Formula & Symmetry & System & Theory & Remark & Result \\
\hline
zinc-blende boron monoarsenide & - & neutral B vacancy, 54-atom host supercell, As-rich regime & GGA-PBE & - & formation energy 2.0 eV \\
LaOBiS$_{2}$ & - & two-dimensional crystal & HSEsol & - & theoretical band gap 1.3 eV \\
GaAlN2 & P3m1 & - & r²SCAN & - & theoretical widest gap near the Fermi level 3.385 eV; theoretical gap between filled and empty levels 3.385 eV \\
MoRu & P-6m2 & (11-20) surface, 8.3 Å film & GGA-PBE & - & work function 4.2 eV \\
PtSb$_{2}$ (platinum diantimonide) & P$\bar{3}$m1 & (10$\bar{1}$0) slab, 6.9 Å thin film & optB88-vdW & - & density of states within about 0.2 eV of the Fermi level 0.673 states/eV per atom \\
Mn$_{2}$Fe$_{2}$Pt$_{5}$Ni$_{7}$ & P2 & - & r²SCAN & - & formation energy -0.3 eV/atom \\
YAl$_{3}$PN$_{3}$ & Cm & - & MACE-MPA-0 (machine-learned potential) & - & formation energy -1.2 eV/atom \\
rhombohedral dibismuth triselenide & R$\bar{3}$m & two-dimensional crystal, N = 2 layers & PBE+D3(BJ) & - & cleavage energy 0.4 J/m2 \\
InGaS$_{2}$ & R3m & two-dimensional crystal, N = 2 layers & GGA-PBEsol & doubtful & ionization energy 5.6 eV \\
AuNiSb2 & P-3m1 & (11-20) surface, 8.4 Å film & GGA-PBE & - & work function 4.6 eV \\
CsAgF3 & I4/mcm & (100) surface, 9.5 Å film & WC & - & work function 6.3 eV \\
HfSSe & Cm & two-dimensional crystal, N = 2 layers & GGA-PBE & - & hole mass (harmonic mean over directions) 0.216 m_e \\